Simulation summary

Task: estimate the r2SCAN result for InGaAl₂O₆ (R3, rhombohedral) (R3 ordering, 75% unlike pairs).
Answer: configurational energy relative to the ordered R3 structure containing 25% unlike pairs 17.34 meV/atom

Q: What does revPBE give for ScInGa2O6 (R3) (R3 order with 75% unlike pairs) (remark: doubtful: it includes the strain energy of another functional's geometry)?
A: The configurational energy relative to the ordered R3 structure containing 25% unlike pairs is 13.53 meV/atom.

Task: estimate the PBEsol result for In2GaAlS6 (R3) (R3 order with 62% unlike pairs).
Answer: configurational energy relative to the ordered R3 structure containing 25% unlike pairs 15.79 meV/atom